We ran PBEsol on Rb2TeCl4I2 (I4/m) and found that its elastic stiffness c33 is 16.18 GPa, its elastic stiffness c44 is 5.37 GPa, its frequency of the highest optical mode at Γ in the computed cell is 259.6 1/cm, its Poisson's ratio (Voigt–Reuss–Hill average) is 0.297, its polycrystalline P-wave velocity is 2.064 km/s and its isotropic aggregate VS is 1.109 km/s.

When Zr5Ge3N (P63/mcm) is calculated with HSE06, the elastic stiffness c33 is 290.7 GPa, the elastic stiffness c44 is 95.74 GPa and the Poisson's ratio (Voigt–Reuss–Hill average) is 0.222.

When Ca2PdIn8 (P4/mmm) is calculated with HSE06, the elastic stiffness c33 is 74.46 GPa, the elastic stiffness c44 is 27.12 GPa and the Poisson's ratio (Voigt–Reuss–Hill average) is 0.292.

When Cu3VSTe3 (R3m) is calculated with r²SCAN, the elastic stiffness c33 is 59.71 GPa, the elastic stiffness c44 is 21.35 GPa, the Poisson's ratio (Voigt–Reuss–Hill average) is 0.247, the polycrystalline P-wave velocity is 3.487 km/s, the isotropic aggregate VS is 2.020 km/s and the θD from elastic constants is 231.0 K.

We ran PBEsol on HfNbWC3 (P3m1) and found that its elastic stiffness c33 is 540.9 GPa, its elastic stiffness c44 is 249.2 GPa, its Poisson's ratio (Voigt–Reuss–Hill average) is 0.232, its polycrystalline P-wave velocity is 6.954 km/s, its isotropic aggregate VS is 4.106 km/s and its θD from elastic constants is 607.7 K.

When Zr4MoGe3 (I4/mcm) is calculated with PBEsol, the elastic stiffness c33 is 279.8 GPa, the elastic stiffness c44 is 51.50 GPa, the Poisson's ratio (Voigt–Reuss–Hill average) is 0.284, the polycrystalline P-wave velocity is 5.702 km/s, the isotropic aggregate VS is 3.134 km/s and the θD from elastic constants is 396.9 K.

When Mn5Rh (P-62m) is calculated with PBEsol, the elastic stiffness c33 is 584.6 GPa, the elastic stiffness c44 is 156.2 GPa, the Poisson's ratio (Voigt–Reuss–Hill average) is 0.291, the polycrystalline P-wave velocity is 7.288 km/s, the isotropic aggregate VS is 3.959 km/s and the θD from elastic constants is 593.7 K.

When K5AuO2Te (P4/mmm) is calculated with PBEsol, the elastic stiffness c33 is 59.34 GPa, the elastic stiffness c44 is 7.88 GPa, the Poisson's ratio (Voigt–Reuss–Hill average) is 0.293, the polycrystalline P-wave velocity is 3.395 km/s, the isotropic aggregate VS is 1.835 km/s and the θD from elastic constants is 198.2 K.

We ran PBEsol on Hf3Au5 (P4/mmm) and found that its elastic stiffness c33 is 251.1 GPa, its elastic stiffness c44 is 66.55 GPa and its Poisson's ratio (Voigt–Reuss–Hill average) is 0.381.

When Sr2RhAgN (P4/mmm) is calculated with r²SCAN, the elastic stiffness c33 is 275.6 GPa, the elastic stiffness c44 is 24.51 GPa, the Poisson's ratio (Voigt–Reuss–Hill average) is 0.282, the polycrystalline P-wave velocity is 4.410 km/s, the isotropic aggregate VS is 2.432 km/s and the θD from elastic constants is 287.0 K.

We ran PBEsol on Ti6AlAs2 (P-62m) and found that its elastic stiffness c33 is 178.2 GPa, its elastic stiffness c44 is 85.18 GPa and its Poisson's ratio (Voigt–Reuss–Hill average) is 0.280.

We ran PBEsol on RuCo2PtAl4 (R-3m) and found that its elastic stiffness c33 is 364.9 GPa, its elastic stiffness c44 is 85.63 GPa, its Poisson's ratio (Voigt–Reuss–Hill average) is 0.296, its polycrystalline P-wave velocity is 6.167 km/s, its isotropic aggregate VS is 3.321 km/s and its θD from elastic constants is 475.7 K.

We ran HSE06 on LaPt4Au8 (I4/mmm) and found that its elastic stiffness c33 is 176.9 GPa, its elastic stiffness c44 is 46.38 GPa and its Poisson's ratio (Voigt–Reuss–Hill average) is 0.373.

We ran HSE12s on Mg6IrZn (I4/mmm) and found that its elastic stiffness c33 is 60.22 GPa, its elastic stiffness c44 is 62.39 GPa and its Poisson's ratio (Voigt–Reuss–Hill average) is 0.264.

When Y3PdZn3Si2 (P-62m) is calculated with PBEsol, the elastic stiffness c33 is 151.7 GPa, the elastic stiffness c44 is 83.04 GPa, the Poisson's ratio (Voigt–Reuss–Hill average) is 0.273, the polycrystalline P-wave velocity is 5.140 km/s, the isotropic aggregate VS is 2.870 km/s and the θD from elastic constants is 359.2 K.

We ran PBEsol on LaY4Se5 (R-3m) and found that its elastic stiffness c33 is 106.0 GPa, its elastic stiffness c44 is 69.34 GPa, its Poisson's ratio (Voigt–Reuss–Hill average) is 0.316, its polycrystalline P-wave velocity is 4.618 km/s, its isotropic aggregate VS is 2.398 km/s and its θD from elastic constants is 277.6 K.

We ran PBEsol on ZrPd2Al5 (I4/mmm) and found that its elastic stiffness c33 is 225.8 GPa, its elastic stiffness c44 is 89.74 GPa, its Poisson's ratio (Voigt–Reuss–Hill average) is 0.242, its polycrystalline P-wave velocity is 6.357 km/s, its isotropic aggregate VS is 3.709 km/s and its θD from elastic constants is 490.0 K.

We ran PBEsol on RhPt2Al4 (R-3m) and found that its elastic stiffness c33 is 295.8 GPa, its elastic stiffness c44 is 88.04 GPa, its Poisson's ratio (Voigt–Reuss–Hill average) is 0.279, its polycrystalline P-wave velocity is 5.586 km/s, its isotropic aggregate VS is 3.093 km/s and its θD from elastic constants is 415.9 K.

We ran PBEsol on Ti4SiBi2 (I4/mcm) and found that its elastic stiffness c33 is 203.9 GPa, its elastic stiffness c44 is 60.14 GPa, its Poisson's ratio (Voigt–Reuss–Hill average) is 0.249, its polycrystalline P-wave velocity is 4.603 km/s, its isotropic aggregate VS is 2.662 km/s and its θD from elastic constants is 330.7 K.

When La2FeZnC (P4/mmm) is calculated with HSE06, the elastic stiffness c33 is 296.6 GPa, the elastic stiffness c44 is 29.82 GPa and the Poisson's ratio (Voigt–Reuss–Hill average) is 0.277.

When YNi2Ga (P63/mmc) is calculated with PBEsol, the elastic stiffness c33 is 126.9 GPa, the elastic stiffness c44 is 37.89 GPa, the Poisson's ratio (Voigt–Reuss–Hill average) is 0.304, the polycrystalline P-wave velocity is 4.799 km/s, the isotropic aggregate VS is 2.546 km/s and the θD from elastic constants is 336.9 K.

When ZrNi2Si (P63/mmc) is calculated with PBEsol, the elastic stiffness c33 is 300.7 GPa, the elastic stiffness c44 is 91.89 GPa, the Poisson's ratio (Voigt–Reuss–Hill average) is 0.288, the polycrystalline P-wave velocity is 6.588 km/s, the isotropic aggregate VS is 3.597 km/s and the θD from elastic constants is 501.2 K.

We ran PBEsol on In5Ga2PSb6 (R3m) and found that its elastic stiffness c33 is 89.93 GPa, its elastic stiffness c44 is 20.79 GPa, its Poisson's ratio (Voigt–Reuss–Hill average) is 0.290 and its empirically predicted hardness HV is 3.459 GPa.

We ran PBEsol on La3AgAl3Ge2 (P-62m) and found that its elastic stiffness c33 is 144.7 GPa, its elastic stiffness c44 is 69.13 GPa, its Poisson's ratio (Voigt–Reuss–Hill average) is 0.290, its polycrystalline P-wave velocity is 4.486 km/s, its isotropic aggregate VS is 2.440 km/s and its θD from elastic constants is 286.9 K.